Mn$_{7}$ZnN$_{2}$ in P4/mmm, no. 123 by r2SCAN -> real part ε$_{1}$ of the complex permittivity for 633 nm light 5.3, dielectric loss factor ε″ at 633 nm wavelength 20
Y$_{4}$Ru$_{3}$Pd in P4/mmm, no. 123 by r2SCAN -> real part ε$_{1}$ of the complex permittivity for 633 nm light -3.7, dielectric loss factor ε″ at 633 nm wavelength 12
La2Tc2Cl in P63/mmc by r2SCAN+rVV10 -> real part ε$_{1}$ of the complex permittivity for 633 nm light 4.2, dielectric loss factor ε″ at 633 nm wavelength 13
Hf$_{4}$GaC$_{2}$Sb in P$\bar{6}$m2, no. 187 by r2SCAN -> real part ε$_{1}$ of the complex permittivity for 633 nm light -2.8, dielectric loss factor ε″ at 633 nm wavelength 16
MgIn$_{5}$Sn$_{2}$ in Pbam, no. 55 by r2SCAN -> real part ε$_{1}$ of the complex permittivity for 633 nm light -40, dielectric loss factor ε″ at 633 nm wavelength 19
MnH₂Te₂ in C2/m, no. 12 by r2SCAN+rVV10 -> real part ε$_{1}$ of the complex permittivity for 633 nm light 4.9, dielectric loss factor ε″ at 633 nm wavelength 7.2
Rb(NH3)2Se in C2/c by r2SCAN+rVV10 -> real part ε$_{1}$ of the complex permittivity for 633 nm light 1.8, dielectric loss factor ε″ at 633 nm wavelength 0.12
MgPdZn in Cmcm by r2SCAN -> real part ε$_{1}$ of the complex permittivity for 633 nm light -15, dielectric loss factor ε″ at 633 nm wavelength 11
C49 hafnium disilicide in Cmcm, no. 63 by r2SCAN -> real part ε$_{1}$ of the complex permittivity for 633 nm light 11, dielectric loss factor ε″ at 633 nm wavelength 25
ScNiZn$_{5}$ in P4/mmm, no. 123 by r2SCAN -> real part ε$_{1}$ of the complex permittivity for 633 nm light -7.6, dielectric loss factor ε″ at 633 nm wavelength 17
TiPd5Au6 in Cmmm by r2SCAN -> real part ε$_{1}$ of the complex permittivity for 633 nm light -8.7, dielectric loss factor ε″ at 633 nm wavelength 24
TiPd4Sn in C2/m by r2SCAN -> real part ε$_{1}$ of the complex permittivity for 633 nm light 6.4, dielectric loss factor ε″ at 633 nm wavelength 23
ScHfPt in Pnma, no. 62 by r2SCAN -> real part ε$_{1}$ of the complex permittivity for 633 nm light 4.2, dielectric loss factor ε″ at 633 nm wavelength 17
CaGa2Si2 in P-3m1 by r2SCAN -> real part ε$_{1}$ of the complex permittivity for 633 nm light 15, dielectric loss factor ε″ at 633 nm wavelength 19
Ca$_{7}$Mg$_{6}$Si$_{14}$ in P6/mmm, no. 191 by r2SCAN -> real part ε$_{1}$ of the complex permittivity for 633 nm light 11, dielectric loss factor ε″ at 633 nm wavelength 14
HfIr6Al5 in Immm by r2SCAN -> real part ε$_{1}$ of the complex permittivity for 633 nm light 3.9, dielectric loss factor ε″ at 633 nm wavelength 13
La$_{2}$Zn$_{4}$SnGe$_{3}$ in P$\bar{4}$m2, no. 115 by r2SCAN -> real part ε$_{1}$ of the complex permittivity for 633 nm light -1.9, dielectric loss factor ε″ at 633 nm wavelength 27
Ni3Zn2Al2 in R-3m by r2SCAN -> real part ε$_{1}$ of the complex permittivity for 633 nm light -12, dielectric loss factor ε″ at 633 nm wavelength 14
Sr$_{2}$Al$_{7}$Si in P$\bar{4}$m2, no. 115 by r2SCAN -> real part ε$_{1}$ of the complex permittivity for 633 nm light 3.6, dielectric loss factor ε″ at 633 nm wavelength 31
Y$_{2}$CoC in Immm, no. 71 by r2SCAN+rVV10 -> real part ε$_{1}$ of the complex permittivity for 633 nm light -0.21, dielectric loss factor ε″ at 633 nm wavelength 15
Li$_{3}$CdSi in Cmcm, no. 63 by r2SCAN -> real part ε$_{1}$ of the complex permittivity for 633 nm light 8.3, dielectric loss factor ε″ at 633 nm wavelength 6.9
Eu$_{3}$BeO$_{5}$ in Pnma, no. 62 by r2SCAN -> real part ε$_{1}$ of the complex permittivity for 633 nm light 4.7, dielectric loss factor ε″ at 633 nm wavelength 0.11
BaAu$_{3}$In$_{2}$ in Cmcm, no. 63 by r2SCAN -> real part ε$_{1}$ of the complex permittivity for 633 nm light -9.1, dielectric loss factor ε″ at 633 nm wavelength 17
Ag2GeSbTe4 in P2/m by r2SCAN+rVV10 -> real part ε$_{1}$ of the complex permittivity for 633 nm light 21, dielectric loss factor ε″ at 633 nm wavelength 35